{"formula": "bare m-HfO2(-111) with adsorbed TiI4", "case": "0.76 intact molecules per nm²", "xc": "r²SCAN+rVV10", "remark": "at best metastable, as a reacted form is lower in r2SCAN+rVV10", "substrate deformation energy E_def,sub [eV]": 2.05, "adsorbate strain energy (distortion/interaction analysis) [eV]": 2.43, "interaction energy (E_int) of the distorted fragments, adsorbate and surface [eV]": -7.71, "non-local van der Waals contribution to the adsorption energy [eV]": -0.82, "change in vibrational zero-point energy (ZPE) due to adsorption [eV]": 0.02, "maximum adsorbate vibrational wavenumber (harmonic approximation) [cm⁻¹]": 799}
{"formula": "BF3 on F-terminated monoclinic ZrO2(-111), 18.0 F per nm²", "case": "0.75 intact molecules per nm²", "xc": "r²SCAN+rVV10", "remark": "the surface is metastable, as it has a lower form; a bond of the surface opens", "substrate deformation energy E_def,sub [eV]": 0.80, "adsorbate strain energy (distortion/interaction analysis) [eV]": 1.25, "interaction energy (E_int) of the distorted fragments, adsorbate and surface [eV]": -2.70, "non-local van der Waals contribution to the adsorption energy [eV]": -0.24, "change in vibrational zero-point energy (ZPE) due to adsorption [eV]": 0.03, "maximum adsorbate vibrational wavenumber (harmonic approximation) [cm⁻¹]": 1399}
{"formula": "MoF6 adsorbed on the bare (111) facet of Ni", "case": "1.20 intact molecules per nm²", "xc": "r²SCAN+rVV10", "substrate deformation energy E_def,sub [eV]": 0.09, "adsorbate strain energy (distortion/interaction analysis) [eV]": 1.09, "interaction energy (E_int) of the distorted fragments, adsorbate and surface [eV]": -3.12, "non-local van der Waals contribution to the adsorption energy [eV]": -0.37}
{"formula": "SiH2(NHtBu)2 adsorbed on bare Ti(0001)", "case": "0.64 intact molecules per nm²", "xc": "r²SCAN+rVV10", "remark": "the slab's magnetism is unchecked; the slab's magnetism is probably much exaggerated; at best metastable, as a reacted form is lower in r2SCAN+rVV10", "substrate deformation energy E_def,sub [eV]": 0.58, "adsorbate strain energy (distortion/interaction analysis) [eV]": 2.00, "interaction energy (E_int) of the distorted fragments, adsorbate and surface [eV]": -5.42, "non-local van der Waals contribution to the adsorption energy [eV]": -0.80}
{"formula": "SiH2I2 adsorbate on a bare β-Si3N4(0001) slab", "case": "0.67 intact molecules per nm²", "xc": "r²SCAN+rVV10", "remark": "the surface is metastable, as it has a lower form; at best metastable, as a reacted form is lower in r2SCAN+rVV10", "substrate deformation energy E_def,sub [eV]": 0.28, "adsorbate strain energy (distortion/interaction analysis) [eV]": 0.07, "interaction energy (E_int) of the distorted fragments, adsorbate and surface [eV]": -1.82, "non-local van der Waals contribution to the adsorption energy [eV]": -0.46, "change in vibrational zero-point energy (ZPE) due to adsorption [eV]": 0.02, "maximum adsorbate vibrational wavenumber (harmonic approximation) [cm⁻¹]": 2277}
{"formula": "Mo(CO)6 adsorbate on Si(111) with a complete Si–Cl termination layer", "case": "0.87 intact molecules per nm²", "xc": "r²SCAN+rVV10", "substrate deformation energy E_def,sub [eV]": 0.00, "adsorbate strain energy (distortion/interaction analysis) [eV]": 0.00, "interaction energy (E_int) of the distorted fragments, adsorbate and surface [eV]": -0.33, "non-local van der Waals contribution to the adsorption energy [eV]": -0.26}
{"formula": "MoO2Cl2 adsorbed on a bare GaP(110) slab", "case": "0.80 intact molecules per nm²", "xc": "r²SCAN+rVV10", "substrate deformation energy E_def,sub [eV]": 0.50, "adsorbate strain energy (distortion/interaction analysis) [eV]": 1.13, "interaction energy (E_int) of the distorted fragments, adsorbate and surface [eV]": -3.28, "non-local van der Waals contribution to the adsorption energy [eV]": -0.39, "change in vibrational zero-point energy (ZPE) due to adsorption [eV]": 0.01, "maximum adsorbate vibrational wavenumber (harmonic approximation) [cm⁻¹]": 894}
{"formula": "H3SiNMe2 on the clean TaC(100) surface", "case": "0.78 intact molecules per nm²", "xc": "r²SCAN+rVV10", "substrate deformation energy E_def,sub [eV]": 0.52, "adsorbate strain energy (distortion/interaction analysis) [eV]": 2.58, "interaction energy (E_int) of the distorted fragments, adsorbate and surface [eV]": -5.31, "non-local van der Waals contribution to the adsorption energy [eV]": -0.56}
{"formula": "SiH2I2 adsorbed on a bare GaAs(110) slab", "case": "0.74 intact molecules per nm²", "xc": "r²SCAN+rVV10", "remark": "at best metastable, as a reacted form is lower in r2SCAN+rVV10", "substrate deformation energy E_def,sub [eV]": 0.06, "adsorbate strain energy (distortion/interaction analysis) [eV]": 0.01, "interaction energy (E_int) of the distorted fragments, adsorbate and surface [eV]": -0.91, "non-local van der Waals contribution to the adsorption energy [eV]": -0.42, "change in vibrational zero-point energy (ZPE) due to adsorption [eV]": 0.01, "maximum adsorbate vibrational wavenumber (harmonic approximation) [cm⁻¹]": 2275}
{"formula": "MoCl5 on pristine rutile-type TiO2(110)", "case": "0.87 intact molecules per nm²", "xc": "r²SCAN+rVV10", "remark": "at best metastable, as a reacted form is lower in r2SCAN+rVV10", "substrate deformation energy E_def,sub [eV]": 0.10, "adsorbate strain energy (distortion/interaction analysis) [eV]": 0.05, "interaction energy (E_int) of the distorted fragments, adsorbate and surface [eV]": -1.17, "non-local van der Waals contribution to the adsorption energy [eV]": -0.49, "change in vibrational zero-point energy (ZPE) due to adsorption [eV]": 0.03, "maximum adsorbate vibrational wavenumber (harmonic approximation) [cm⁻¹]": 474}
{"formula": "Ru(EtCp)2 adsorbed on fluorinated bixbyite Y2O3(111), with 3.1 bridging F per nm²", "case": "0.52 intact molecules per nm²", "xc": "r²SCAN+rVV10", "substrate deformation energy E_def,sub [eV]": 0.11, "adsorbate strain energy (distortion/interaction analysis) [eV]": 0.07, "interaction energy (E_int) of the distorted fragments, adsorbate and surface [eV]": -1.50, "non-local van der Waals contribution to the adsorption energy [eV]": -0.65}
{"formula": "WF6 adsorbed on monolayer MoSe2 (freestanding)", "case": "0.66 intact molecules per nm²", "xc": "r²SCAN+rVV10", "substrate deformation energy E_def,sub [eV]": 0.00, "adsorbate strain energy (distortion/interaction analysis) [eV]": 0.00, "interaction energy (E_int) of the distorted fragments, adsorbate and surface [eV]": -0.29, "non-local van der Waals contribution to the adsorption energy [eV]": -0.22}